Simulation summary

monoclinic hafnium oxide, Lu on the Hf site, charge +1, spin 1, about C1 symmetry, nucleus: O with 2 Hf at 2.10 to 2.27 Å and 1 Lu at 2.25 Å, 2.82 Å from the atom with the most spin by HSE06 (remark: a lower, rearranged state exists) -> isotropic ¹⁷O hyperfine coupling a -24.9 MHz, axial ¹⁷O hyperfine coupling b (A∥ = a + 2b) -57.8 MHz, quadrupole coupling eQVzz/h of ¹⁷O -13.7 MHz, field-gradient asymmetry η 0.02, net spin on the atom (in its Voronoi cell) 0.800 electrons, net s spin on the atom (in its PAW sphere) 0.012 electrons
alpha-alumina (R-3c, rhombohedral), complex formed by Y on the Al site and an O vacancy defect, charge +1, spin 1/2, about C1 symmetry, nucleus: O with 4 Al at 1.85 to 1.99 Å, 1.95 Å from the atom with the most spin by PBEsol on HSE06 geometries -> isotropic ¹⁷O hyperfine coupling a -35.9 MHz, axial ¹⁷O hyperfine coupling b (A∥ = a + 2b) -6.00 MHz, quadrupole coupling eQVzz/h of ¹⁷O 2.58 MHz, net spin on the atom (in its Voronoi cell) 0.042 electrons